Computed values

tetragonal Sr₂PdAuN [P4/mmm, #123] by DFT (r2SCAN) → Au quadrupolar coupling magnitude 107 MHz, highest ν_NQR(Au) 53.3 MHz